{"formula": "ditungsten nitride", "sg": "I41/amd", "case": "Pd_{N} defect", "xc": "RPBE on r2SCAN geometries", "remark": "not checked against measurements; the host's order may not be its lowest", "Pd impurity formation energy, referenced to bulk Pd and N2 [eV]": 5.47}
{"formula": "ruthenium monosilicide", "sg": "Pm-3m", "case": "Au_{Si} defect", "xc": "RPBE on r2SCAN geometries", "remark": "not checked against measurements; may not be converged with the cell's size", "heat of solution of gold (references: bulk Au and bulk Si) [eV]": 2.63}
{"formula": "trinickel silicide", "sg": "Pm-3m", "case": "Nb_{Si} defect, element-rich limits at μi = μi(pure element) or where a vacancy formation energy reaches zero, other compounds neglected", "xc": "DFT-r2SCAN", "remark": "not checked against measurements", "defect formation energy of dissolved Nb, Ni-rich chemical potentials, bulk Nb reference [eV]": -0.66, "defect formation energy of dissolved Nb, Si-rich chemical potentials, bulk Nb reference [eV]": 1.08}
{"formula": "interstitial Co in a-SiCN:H with 21 at.% H", "case": "q = -1, EF = Eg/2 above the VBM, average of the lowest-energy sites of all cells", "xc": "DFT-r2SCAN", "remark": "not checked against measurements; the glass is a bond-switching model; the guest binds to a flaw of the glass in some cells; the glass settled further in some cells", "formation energy in the Co-rich limit (bulk Co reference) [eV]": 0.99, "solution energy referenced to the isolated Co atom [eV]": -3.63}
{"formula": "WN", "sg": "Pm-3m", "case": "Cd on W's site", "xc": "RPBE on r2SCAN geometries", "remark": "not checked against measurements", "heat of solution of cadmium (references: bulk Cd and bulk W) [eV]": 4.24}
{"formula": "IrAl", "sg": "Pm-3m", "case": "W_{Ir} defect", "xc": "RPBE on r2SCAN geometries", "remark": "not checked against measurements; may not be converged with the cell's size", "heat of solution of tungsten (references: bulk W and bulk Ir) [eV]": 2.01}
{"formula": "RuTi", "sg": "Pm-3m", "case": "Si_{Ru} defect", "xc": "RPBE on r2SCAN geometries", "remark": "not checked against measurements", "heat of solution of silicon (references: bulk Si and bulk Ru) [eV]": 0.88}
{"formula": "gold dialuminide", "sg": "Fm-3m", "case": "Sn_{Au} defect, element-rich limits at μi = μi(pure element) or where a vacancy formation energy reaches zero, other compounds neglected", "xc": "PBEsol on r2SCAN geometries", "remark": "not checked against measurements", "defect formation energy of dissolved Sn, Au-rich chemical potentials, bulk Sn reference [eV]": 2.09, "defect formation energy of dissolved Sn, Al-rich chemical potentials, bulk Sn reference [eV]": 0.74}
{"formula": "platinum dialuminide", "sg": "Fm-3m", "case": "Nb_{Pt} defect, element-rich limits at μi = μi(pure element) or where a vacancy formation energy reaches zero, other compounds neglected", "xc": "optB86b-vdW on r2SCAN geometries", "remark": "not checked against measurements", "defect formation energy of dissolved Nb, Pt-rich chemical potentials, bulk Nb reference [eV]": 4.62, "defect formation energy of dissolved Nb, Al-rich chemical potentials, bulk Nb reference [eV]": 1.96}
{"formula": "titanium(IV) carbide", "sg": "Fm-3m", "case": "Be_{C} defect", "xc": "PBEsol on r2SCAN geometries", "remark": "not checked against measurements", "dissolution energy of Be with bulk Be and diamond as reference states [eV]": 2.71}
{"formula": "cobalt disilicide", "sg": "Fm-3m", "case": "B_{i} defect, most stable site, B takes a site of Co and pushes that atom out, B next to 8 Si, host Co displaced off the lattice sites, B taken from α-rhombohedral B", "xc": "r2SCAN+rVV10 on rescaled r2SCAN geometries", "remark": "not checked against measurements; the lowest interstitial has a host atom off its site, which may take a high barrier to reach; in the undisturbed crystal it would dissolve less, bind to vacancies much more strongly and perhaps move faster", "heat of solution without zero-point correction [eV]": 0.69}
{"formula": "titanium carbosilicide", "sg": "P63/mmc", "case": "V_Si–O complex, O neighboring 3 Ti, incl. Si vacancy formation, μ_O from O2(g), μ_Si from pure Si", "xc": "DFT-r2SCAN", "remark": "not checked against measurements", "heat of solution without zero-point correction [eV]": -2.04, "solution energy E_sol including zero-point energy [eV]": -2.01}